Calculated properties

one-shot HSE06 on r2SCAN+rVV10 orbitals and geometries gives a substrate-free Hf0.5Zr0.5O2 film 5 cation layers thick, cut parallel to the (111) plane of the non-polar Pbcn crystal (Miller indices referred to a 4.9 × 5.7 × 5.2 Å cell, alternating Hf and Zr planes, 1 HF adsorbed per 48 Å² cell on each surface) (remark: not checked against measurements) a bulk energy of the parent phase with respect to monoclinic P21/c bulk of 82.2 meV per cation.